Formula, Space group, Case, Method, Remark, Result
FePb2, P42/mnm, -, PBEsol+DMFT, not the ground state, largest persistent d-electron local moment in the paramagnet 1.698 μB; max. instantaneous d moment 2.265 μB; m*/m_band 3.712
beta-GaSe, P63/mmc, -1.5% uniaxial strain along [1-100], PET-OMat-S+D3(BJ) (machine-learned potential), -, lowest optical phonon frequency at Γ (imaginary shown as negative) 18.15 cm⁻¹
In2SbGaAlAs5, Cm, -, GGA-PBEsol, -, cell volume per atom 26 Å³/atom
PdNi2AgSn2, "Cmmm, No. 65", "biaxial ε∥ = +0.8%, (100) plane", r²SCAN, -, a-axis lattice constant 5.428 Å; cell parameter along the b axis 9.364 Å; lattice constant c 4.236 Å; crystal density 8.778 g cm⁻³; average nearest-neighbor distance 2.636 Å; min. Pd–1NN distance 2.696 Å
SrPbSn2O6, R3, -, PBEsol+D3(BJ), -, cell volume per atom 15 Å³/atom
AlSiS3, "P-31m, No. 162", -, HSE, -, theoretical energy gap 2.7 eV
Sc2AgGa3, "Pmm2, No. 25", -, r²SCAN, without LO-TO splitting, ω_max(Γ) 246 cm⁻¹
MgSF, C2/m, -, GGA-PBEsol, without LO-TO splitting, ω_max(Γ) 514 cm⁻¹